First-principles data

When reacted HCHO (turned into C2H5O (with CH3 from the slab, on Si)) on SiO₂(101) (α-cristobalite, OSiMe3: 2.4 nm⁻², OH: 2.4 nm⁻²) (coverage 0.61 per nm²) is calculated with r²SCAN on r²SCAN+rVV10 geometries (remark: one of several forms of this termination; other products may be lower), the adsorption-induced vacuum level shift ΔE_vac (relative to the surface without adsorbate) is -0.21 eV.
We ran DFT-HSE06 on a Gd-for-Ga substitution in Al₇GaN₈ (Cm) (an ordered alloy) (remark: the host's gap may be too narrow; 4f levels left out) and found that its (1+/0) thermodynamic transition level above the valence band edge is 0.24 eV and its (1+/0) thermodynamic transition level below the conduction band edge is 4.98 eV.
We ran PBEsol on r²SCAN geometries on the recoil ejection of H from the surface of Si(111), with one H on each top Si atom, then modified (added HCl: 5.2 per nm²) (kick along the outward normal to the H atom, which has 1 H-Si bond to the surface and lies 2.27 Å below the highest atom, 1.15 nm² cell at 0 K) (remark: the same calculation in r2SCAN missed its lab check on differences between elements' cohesive energies) and found that its frozen-geometry removal energy E_rem of neutral H is 3.73 eV.
We ran rev-vdW-DF2 on SiH₃CH₃(ad) → CH₃(ad) + SiH₃(ad) on RhSi(011) (MnP prototype, axis lengths b < a < c, Si-terminated) with Si precoverage 12.6 nm⁻² (1.58 nm² cell) (remark: this method missed its lab check on clean surfaces' barriers; the search may have missed a lower arrangement of the layer) and found that its forward activation barrier from the adsorbed reactant is 1.58 eV, its activation energy of the reverse reaction from the separately adsorbed products is 2.36 eV and its energy of the activated complex relative to the reactant in the gas phase is 1.23 eV.
We ran DFT-HSE06 on a Cu-for-B substitution in cubic BN (charge 0, spin 1, about C2v symmetry, nucleus: N with 4 B at 1.55 to 1.57 Å, 4.02 Å from the atom with the most spin, mean of 4 alike) and found that its principal component of A(¹⁴N) with the smallest absolute value is 1.48 MHz, its ¹⁴N principal hyperfine coupling constant (middle by magnitude) is 1.49 MHz, its largest-magnitude principal value of the ¹⁴N hyperfine tensor is 3.84 MHz and its core spin-polarisation contribution to the ¹⁴N Fermi contact term is -0.67 MHz.
When the homogeneous gas-phase protolytic reaction between SiHCl₃ and (CH₃)₃CNH₂ producing SiHCl₂NHC(CH₃)₃ and HCl is calculated with transition-state theory with Eckart tunneling on PW6B95-D3(BJ)//ωB97X-D3(BJ) (remark: the same calculation in ωB97M-V missed its lab check on rates), the log₁₀ of the second-order rate constant (cm³ molecule⁻¹ s⁻¹) in the infinite-pressure limit at 100 °C is -20.0, the log₁₀ of the second-order rate constant (cm³ molecule⁻¹ s⁻¹) in the infinite-pressure limit at 200 °C is -19.1, the log₁₀ of the second-order rate constant (cm³ molecule⁻¹ s⁻¹) in the infinite-pressure limit at 300 °C is -18.5 and the log₁₀ of the second-order rate constant (cm³ molecule⁻¹ s⁻¹) in the infinite-pressure limit at 400 °C is -18.0.
We ran RPBE on C diffusion along the coincidence interface of Mo(110) with TiN(001) (matched at 12:10 surface cells, rotated by 26.2°, TiN strained by -1.9% and -4.1%) (remark: the same calculation in r2SCAN missed its lab check; an idealized interface) and found that its segregation energy from the energetically most favorable site in bulk molybdenum (negative if exothermic) is -2.40 eV.
When the recoil ejection of WO from the surface of initially clean W(110) with 4.7 O atoms added per nm² (kick along the outward normal to the group WO as a whole with ligands that it shared with its neighbours, which has 10 W-W, 1 W-O and 2 O-W bonds to the surface and whose W lies 1.15 Å below the highest atom, 0.85 nm² cell at 0 K, one trajectory after a recoil of 16.07 eV, the departing fragment being the kicked atoms with any ligands that hung on them, less any that have broken away) is calculated with r²SCAN molecular dynamics, the force pulling the departing fragment back at t = 133.54 fs is 0.66 eV/Å, the force pulling the departing fragment back at t = 166.64 fs is 2.44 eV/Å and the force pulling the departing fragment back at t = 207.06 fs is 1.54 eV/Å.
We ran rev-vdW-DF2 on the reaction Ni(CH2CHCH2)(Cp)* → Ni(CH2CHCH)(Cp)* + H* on Ni-terminated δ-Ni2Si(100) (axes b < a < c) precovered with 1.9 CH2CHCH2 per nm² (1.05 nm² cell) (remark: this method missed its lab check on clean surfaces' barriers; the layer rearranges into a higher form than its reference, and a lower one may exist; an adsorbate's ring lies on the surface, and has nearly left its metal) and found that its forward activation barrier from the adsorbed reactant is 0.74 eV.
When an F atom (bonded to C; one of 3 alike) of intact adsorbed CF3COOH on clean m-ZrO₂(1̄11) (coverage 0.75 per nm²) is calculated with r²SCAN ΔSCF on r²SCAN+rVV10 geometries (remark: its lab check passed, but had no case like this; at best metastable, as a reacted form is lower; a bond of the surface opens), the F 1s binding energy (referenced to the vacuum level of the adsorbate-free surface, calibrated to one measured line) is 692.77 eV.
When an Os-for-C substitution in Mo₂C (Pbcn) (rich limits set by the pure elements or spontaneous vacancies, ignoring other compounds) is calculated with PBEsol on r²SCAN geometries (remark: not checked against measurements), the Os impurity formation energy in the Mo-rich limit, referenced to bulk Os is 5.35 eV and the Os impurity formation energy in the C-rich limit, referenced to bulk Os is 5.96 eV.
When a Hf-for-W substitution in W₂C (P3̄1m) (rich limits set by the pure elements or spontaneous vacancies, ignoring other compounds) is calculated with DFT-r2SCAN (remark: not checked against measurements), the Hf impurity formation energy in the W-rich limit, referenced to bulk Hf is -1.56 eV and the Hf impurity formation energy in the C-rich limit, referenced to bulk Hf is -1.60 eV.
When an O atom (bonded to 2 In and 1 Ga at 1.86 to 2.24 Å) in a-InGaZnO (In:Ga:Zn = 3:1:1) (defect-free, quenched sample 6) is calculated with LAK on r²SCAN geometries (remark: such values missed their lab check; a learned potential made the glass), the nuclear quadrupole coupling constant C_Q of ¹⁷O is 2.39 MHz.
We ran ωB97M-V/SMD//B3LYP-D4 with no outer waters on [Cd(C₃H₂O₄)(OH)(H₂O)₃]⁻ dissolved in water (distorted trigonal bipyramidal, singlet, ligand bound by 1 carboxyl O; ligand, in any protonation state: malonate) and found that its intrinsic atomic orbital (IAO) charge of the Cd atom is 1.56 e, its malonate ligand IAO charge is -1.67 e, its net IAO charge on coordinated hydroxide is -0.81 e, its average IAO charge per water ligand is -0.03 e and its most positive IAO partial charge among the hydrogen atoms is 0.420 e.
We ran DFT-r2SCAN on an O atom (bonded to 2 In and 2 Ga; 2.93 Å from the defect) at interstitial H (charge -1; as a hydroxyl; nearest metals Ga at 2.4 Å, In at 2.7 Å, Ga at 2.8 Å, Ga at 3.0 Å and Ga at 3.0 Å) in a-InGaZnO (In:Ga:Zn = 3:2:1) (remark: such values missed their lab check; a learned potential made the glass; metals trap two of the electrons, and in HSE06 such forms are almost never as stable as charge +1) and found that its nuclear quadrupole coupling constant C_Q of ¹⁷O is 2.74 MHz and its quadrupolar asymmetry parameter η_Q is 0.34.
We ran DFT-r2SCAN on antipolar orthorhombic (Pbca) Hf0.5Zr0.5O2 with Y on 6.25% of the cation sites and P on 6.25% of the cation sites (stress-free, one quasi-random Hf14Zr14Y2P2O64 cell) (remark: not checked against measurements) and found that its E − E_Pca2_1 is 17.2 meV per formula unit.
When the reaction CH2CF2* → CHCF2* + H* on Rh(100) is calculated with rev-vdW-DF2 (remark: this method missed its lab check), the forward activation barrier from the adsorbed reactant is 0.49 eV and the energy of the activated complex relative to the reactant in the gas phase is -0.90 eV.
When the reaction Si-O + HBr → Si-Br + H-O of one molecule with one Si-O bond in OH-containing amorphous SiO₂ (OH/Si molar ratio 1/6, cell composition Si₃₆O₇₅H₆) (at one 1.63 Å bond picked for a low transition state, with the attacked Si bonded to 4 O, and the leaving O to 2 Si at an angle of 136° to the bond) is calculated with transition-state theory on r²SCAN+rVV10 (remark: not checked against measurements; the glass is a bond-switching model; may be several orders of magnitude too high; rough, as the saddle's unstable mode wasn't resolved; no tunnelling or back reaction), the lg k at 25 °C (rate constant k in s⁻¹, reactant molecule already beside the bond) is -3.7 and the log10 of the reaction rate per bond in s⁻¹ at 25 °C, in equilibrium with the gas at 1 bar is -7.4.
We ran DFT-HSE06 on a Ti-for-B substitution in cubic BAs (net spin 0 μB at charge +1 and 1 μB at charge 0, in a metastable form at charge 0) (remark: it has rearranged away from the named sites) and found that its mass-weighted atomic displacement between the relaxed +1 and 0 charge states is 2.24 amu^½ Å and its ΔR_max between charge states +1 and 0 is 0.29 Å.
When P63mc ZnO containing 2.6×10²¹ cm⁻³ of P_Zn substitutional defects (6.25% of Zn sites) (periodic array of neutral dopants, at the undoped r2SCAN lattice, site symmetry m, no spin-orbit coupling) is calculated with DFT-r2SCAN (remark: not checked against measurements), the Fermi level position above the conduction band edge of the undoped host in the rigid-band approximation (RBA) at the same electron count is 1.769 eV and the density of states at E_F with the host bands unperturbed and E_F shifted to give the same electron concentration is 3.3e+21 per eV per cm³.
When aqueous Si-C bond cleavage of SiF₃-CH=CH₂ by HF₂⁻ (cluster model of an as-deposited or plasma-treated low-k film) (3 further explicit waters, etchant at 1 mol/L, associative path) is calculated with DLPNO-CCSD(T)/CBS//B3LYP-D4 plus ωB97M-V/SMD solvation (remark: this method missed its lab check), the Gibbs free energy of association of the separated reactants into the reactant complex at 25 °C is 28.3 kJ/mol, the ΔG(INT1, adduct) at 25 °C relative to separated reactants is -4.4 kJ/mol, the relative Gibbs energy of TS2 (Si-F formation and H transfer, 25 °C, separated reactants = 0) is 28.9 kJ/mol, the Gibbs energy ΔG of the 2nd intermediate (addition complex) relative to the infinitely separated reactants at 25 °C is 22.0 kJ/mol, the relative Gibbs free energy G_rel of TS3 versus separated reactants, Si-C bond breaking and H transfer, 25 °C is 89.6 kJ/mol and the ΔG(separated reactants → product complex) at 25 °C is -131.7 kJ/mol.
When gaseous SnCl3(OSiH3) (name: trichloro(siloxo)tin) is calculated with CCSD(T)//ωB97X-D3(BJ) (remark: not checked against measurements; the ion is at best metastable), the adiabatic IE is 10.70 eV.
When Be diffusing by the vacancy mechanism in TiSi (Pnma) (on Si's site, paired with a vacancy of Si, axes b < c < a, rich limits set by the pure elements or spontaneous vacancies, ignoring other compounds) is calculated with optB86b-vdW on r²SCAN geometries (remark: the same calculation in r2SCAN missed its lab check; diffusion in real samples may be far faster), the Q with thermal equilibrium vacancies (Ti-rich limit) is 3.94 eV and the Q with thermal equilibrium vacancies (Si-rich limit) is 5.48 eV.
When Ga on Al's site next to a vacancy of Al in theta-Al2O3 (C2/m) (charge -2, spin 1/2, on the Al site with 4 O at a mean 1.77 Å and the Al site with 4 O at a mean 1.77 Å, about C1 symmetry, nucleus: Al with 6 O at 1.85 to 2.02 Å, 1.9 Å from the atom with the most spin) is calculated with DD-PBE0 on HSE06 geometries (remark: the isotropic part lacks core polarization), the ²⁷Al isotropic hyperfine coupling constant is -24.0 MHz and the ²⁷Al anisotropic hyperfine constant b (A∥ = a + 2b) is 1.17 MHz.